Simulation summary

According to r2SCAN+D3(BJ), NbMo3Se6Te2 in P3m1 (at 4 GPa) has an a of 3.347 angstrom, a lattice constant c of 25.32 angstrom, a density ρ of 7.502 g/cm^3, a mean distance to the closest neighbouring atom of 2.561 angstrom, a d_min(Nb–first shell) of 2.546 angstrom and a longest center-to-vertex distance in the Nb coordination polyhedron of 2.751 angstrom.

At the r2SCAN+rVV10 level, Sn3O4 in P21/c (-1.5% biaxial strain in the (100) plane) shows an a of 8.198 angstrom, a lattice constant b of 4.774 angstrom, a lattice constant c of 5.675 angstrom, a density ρ of 6.303 g/cm^3, a mean distance to the closest neighbouring atom of 2.054 angstrom and a d_min(Sn–first shell) of 2.043 angstrom.

According to r2SCAN, Hg₃CdS₄ in R3m, no. 160 (uniaxial strain ε = +1.2% along [112̄0]) has an a of 4.184 angstrom, a lattice constant c of 40.88 angstrom, a density ρ of 6.710 g/cm^3, a mean distance to the closest neighbouring atom of 2.564 angstrom, a d_min(S–first shell) of 2.553 angstrom and a longest center-to-vertex distance in the S coordination polyhedron of 2.577 angstrom.

At the r2SCAN+D3(BJ) level, NbWS2Se2 in Pm shows an a of 5.732 angstrom, a lattice constant b of 3.306 angstrom, a lattice constant c of 12.64 angstrom, a density ρ of 6.918 g/cm^3, a mean distance to the closest neighbouring atom of 2.472 angstrom and a lattice angle β of the conventional cell of 90.54 degrees.

At the PBE+U level, AlMnTl₂F₇ in Imma, no. 74 shows an a of 7.836 angstrom, a lattice constant b of 10.76 angstrom and a lattice constant c of 8.302 angstrom.

According to r2SCAN, Sc5AlGaN7 in R3m (-1.5% biaxial strain in the (0001) plane) has an a of 3.076 angstrom, a lattice constant c of 53.63 angstrom, a density ρ of 4.756 g/cm^3, a mean distance to the closest neighbouring atom of 2.176 angstrom, a d_min(Al–first shell) of 2.102 angstrom and a longest center-to-vertex distance in the Al coordination polyhedron of 2.104 angstrom.

According to r2SCAN, La₂BaO₂ in I4/mmm, no. 139 ((110) in-plane biaxial strain of +2%) has an a of 4.213 angstrom, a lattice constant c of 20.23 angstrom, a density ρ of 4.137 g/cm^3, a mean distance to the closest neighbouring atom of 2.757 angstrom, a d_min(Ba–first shell) of 4.213 angstrom and a longest center-to-vertex distance in the Ba coordination polyhedron of 4.213 angstrom.

At the HSE06 level, Ga₄AlNP₄ in P1, no. 1 ((001) in-plane biaxial strain of -2.4%) shows an a of 5.131 angstrom, a lattice constant b of 6.265 angstrom, a lattice constant c of 6.498 angstrom, a density ρ of 4.205 g/cm^3, a mean distance to the closest neighbouring atom of 2.132 angstrom and a d_min(P–first shell) of 2.308 angstrom.